{"compound": "cesium borohydride (CsBH4)", "space_group": "P4/nmm, no. 129", "method": "r2SCAN", "formation energy [eV atom⁻¹]": -0.5, "lab value": "CsBH4 (Fm-3m): formation enthalpy -0.455 eV/atom"}
{"compound": "Na2TiWO6", "space_group": "R3, no. 146", "method": "HSE06", "remark": "without LO-TO splitting", "top zone-centre optical mode [cm-1]": 863}
{"compound": "Ag5PS4Cl2", "space_group": "Amm2, no. 38", "method": "r2SCAN+rVV10", "magnetic moment [μB per atom]": 0.0}
{"compound": "Ti(SeO3)2", "space_group": "P21, no. 4", "method": "PBEsol", "maximum thickness-shear mode (TSM) coupling k² [%]": 19.7, "maximum e31,f [C m⁻²]": 0.65}
{"compound": "Ge2O3", "space_group": "R-3, no. 148", "method": "HSE06", "calculated electronic band gap [eV]": 3.9}
{"compound": "CaAc3P2Te2", "space_group": "R-3m, no. 166", "method": "r2SCAN", "ρ [g/cm³]": 6.51, "signed distance to the hull of all other phases (positive above) [meV/atom]": -1, "E_coh [eV atom⁻¹]": 4.85, "Fermi-level density of states [per eV per atom]": 0.18}
{"compound": "C15 ytterbium dialuminide", "method": "PBEsol, quasi-harmonic to first order", "orientationally averaged linear TEC α at T = 300 K (GGA-PBEsol) [ppm/K]": 14.6, "average linear thermal expansion coefficient from 300 to 1000 K calculated with PBEsol [ppm/K]": 15.6, "average Grüneisen parameter at 300 K (PBEsol)": 1.49}
{"compound": "BeF6", "space_group": "I4/mmm", "method": "HSE06, on the structure from r2SCAN, of the electrons alone, at long wavelengths", "birefringence Δn calculated with HSE06": 0.116, "refractive index n (HSE06)": 1.296}